Simulation summary

## Fm-3m Pt(111) on P63/mmc MoTe2(0001), fit 2
r2SCAN+rVV10 results
remark: this method failed a lab check: work of separation
W_sep: 1.36 J m-2